DFT results

* hcp Tl: GGA-PBE (remark: doubtful: the k-mesh, or the interpolation on it, may be too coarse) c lattice constant 5.558 Å, density 10.78 g cm⁻³, mean distance to the closest neighbouring atom 3.476 Å, shortest Tl nearest-neighbour distance 3.476 Å; vs experiment: a = 3.46, c = 5.53 Å (hexagonal), density = 11.85 g/cm³ (hcp, 298 K)